Computed values

tetragonal RuAl3(111) surface (P42/mnm)
functional: DFT (r2SCAN)
remark: may be polar
surface energy: 1.72 J m-2

cubic SrAuGa(201) surface (P213)
functional: DFT (r2SCAN)
surface energy: 0.78 J m-2

trigonal TiIr3Al2(10-13) surface (P-3m1)
functional: DFT (r2SCAN)
surface energy: 1.75 J m-2

hexagonal Nb3GaC2(10-12) surface (P63/mmc)
functional: DFT (r2SCAN)
surface energy: 2.30 J m-2

trigonal Mg2Al2Se4S(11-20) surface (P3m1)
functional: r2SCAN+rVV10
surface energy: 0.67 J m-2

orthorhombic CaV4O6(130) surface (Cmcm)
functional: DFT (r2SCAN)
surface energy: 1.17 J m-2

MgAl2O4 spinel (Fd-3m), (311) surface
functional: DFT (r2SCAN)
remark: may be polar
surface energy: 2.04 J m-2
observed: MgAl2O4 (spinel, Fd-3m): mean surface energy = 1.8 J/m² (surface enthalpy, derived indirectly, oxide melt solution calorimetry)

orthorhombic Ta2Ni3Se8(110) surface (Pbam), treated as non-magnetic
functional: DFT (r2SCAN)
surface energy: 0.16 J m-2